Computed values

At the r2SCAN level, PbIn₂HgI₄ (C2/m) shows a density of 6.017 g/cm³, a mean distance to the nearest neighbour of 3.274 Å, a lattice constant a of 14.30 Å, a lattice constant b of 4.737 Å, a lattice constant c of 10.14 Å and a β of the conventional cell of 113.0 °.

At the PBEsol level, a neutral Ge vacancy (site 3 of 9) in Sn4Ge9Si3 (P1) (32-atom cell, from the pure elements) (remark: doubtful) shows a defect formation energy of 1.3 eV.

At the PET-OMat-S (machine-learned potential) level, a Ta atom occupying a Mo lattice site (Ta_Mo) in Chevrel-phase Mo₃Te₄ (1 in 12) shows a substitution energy of 0.1 eV.

At the HSE06 level, Ta₃Li₂N₅ (C2/m) shows a density of states within about 0.4 eV of the Fermi level of 0.118 states/eV per atom.